## Ru2CuAl intermetallic in No. 99
r²SCAN results
ρ(300 K): 42.2 μΩ cm

## HfPt2Ni intermetallic in No. 123
r²SCAN results
ρ(300 K): 9.4 μΩ cm

## ZrWTiN2 (zirconium tungsten titanium nitride) in No. 9
r²SCAN results
remark: doubtful
ρ(300 K): 85.7 μΩ cm

## WCu2 intermetallic in No. 191, cell parameters taken from TiCu2
r²SCAN results
remark: doubtful
ρ(300 K): 31.3 μΩ cm

## WNb intermetallic in No. 131
r²SCAN results
ρ(300 K): 55.5 μΩ cm

## LaHfAs (lanthanum hafnium arsenide) in No. 129
r²SCAN results
ρ(300 K): 41.6 μΩ cm

## AuCu5Sn2 in I4/mmm, on the lattice of AuCu5Ga2
PBEsol results
ρ(300 K): 4.7 μΩ cm

## Y3AuAg2 intermetallic in No. 164
r²SCAN results
ρ(300 K): 26.1 μΩ cm

## VAl in P21/m
PBEsol results
ρ(300 K): 28.9 μΩ cm

## La2NiSi3 (lanthanum nickel silicide) in No. 25, cell parameters taken from Sr2NiSi3
PBEsol results
ρ(300 K): 57.6 μΩ cm

## Ag3CuPd2Sn2 in Amm2
r²SCAN results
ρ(300 K): 16.0 μΩ cm

## ScLaNi4 in F-43m
r²SCAN results
ρ(300 K): 39.9 μΩ cm

## fcc Cu, [001] axis strained by +2%, remaining dimensions unchanged
PBEsol results
ρ(300 K): 1.7 μΩ cm
expt.: unstrained Cu (fcc, Fm-3m): resistivity = 1.7 μΩ cm (293 K)

## HfWB2 in Amm2
r²SCAN results
ρ(300 K): 16.4 μΩ cm

## TiW2N3 (titanium tungsten nitride) in No. 8
PBEsol results
ρ(300 K): 22.3 μΩ cm

## BaSrCuAg intermetallic in No. 216, cell parameters taken from BaSrPdAg
r²SCAN results
ρ(300 K): 29.6 μΩ cm